Calculated properties

[r²SCAN] Ca2CuZn3Ga4 (space group P-4m2): density of states at the Fermi energy = 0.37 per eV per atom
[r²SCAN] CoNi2Ir (space group P2/m): density of states at the Fermi energy = 0.95 per eV per atom
[r²SCAN] YMg2Pt2 (space group I4/mmm): density of states at the Fermi energy = 0.45 per eV per atom
[r²SCAN+rVV10] Sr2La4As3N2 (space group I4/mmm): density of states at the Fermi energy = 0.24 per eV per atom
[r²SCAN+U] quadruple perovskite SmCu3Mn4O12: density of states at the Fermi energy = 0.14 per eV per atom
[r²SCAN] MnFeSi (space group P3m1): density of states at the Fermi energy = 0.32 per eV per atom
[r²SCAN] Sc4HfNi5 (space group P4/mmm): density of states at the Fermi energy = 0.69 per eV per atom
[r²SCAN] Ca4Pd3Ag2 (space group C2/m): density of states at the Fermi energy = 0.40 per eV per atom